Calculated properties

ZrTi2Pd4P4 (#6) by DFT-r2SCAN (remark: metallic, and in good metals electrons carry most of the heat) -> B/G ratio 2.29, longitudinal acoustic velocity 5.89 km s⁻¹, shear wave velocity 3.10 km s⁻¹, Debye sound velocity vD 3.46 km s⁻¹, Debye temp. 411 K, minimum phonon thermal conductivity 1.1 W/(m·K)
Ta5Ru6Pd (#71) by DFT-r2SCAN -> ε″ (interband, 0.5 eV) 53, ε″ (interband, 0.75 eV) 37, ε″ (interband, 1 eV) 26, ε″ (interband, 1.25 eV) 27, ε″ (interband, 1.5 eV) 27, ε″ (interband, 2 eV) 31
Mn2FeCo2IrAl2 (#115) by DFT-r2SCAN -> enthalpy of formation -0.37 eV/atom
MnFeRu4Ga2 (#123) by DFT-r2SCAN -> distance between the nearest iron and ruthenium atoms 2.58 Å, distance between the nearest manganese and ruthenium atoms 2.58 Å, distance between the nearest ruthenium and gallium atoms 2.58 Å
ordered ZnTe0.5S0.5 (#8) by DFT-HSE06 -> theoretical smallest direct band-gap energy Eg,dir 2.10 eV, theoretical band gap with SOC 1.99 eV, theoretical direct gap Eg,dir with spin-orbit coupling included 1.99 eV; vs measured: ZnTe0.5S0.5 (alloy): band gap 2.36 eV
Sc3Pt4Al (#123) by DFT-r2SCAN -> 11 component of the elastic stiffness tensor in Voigt notation 189 GPa, 12 component of the elastic stiffness tensor in Voigt notation 144 GPa, 13 component of the elastic stiffness tensor in Voigt notation 136 GPa, 33 component of the elastic stiffness tensor in Voigt notation 239 GPa, 44 component of the elastic stiffness tensor in Voigt notation 62.0 GPa, 66 component of the elastic stiffness tensor in Voigt notation 64.7 GPa
C16H8N6 (#14) by r2SCAN+rVV10 -> CBM effective mass 5.40 mₑ
Rh8SnSb2 (#71) by DFT-r2SCAN -> average Bader charge of Rh -0.26 e, average Bader charge of Sn 0.90 e, average Bader charge of Sb 0.59 e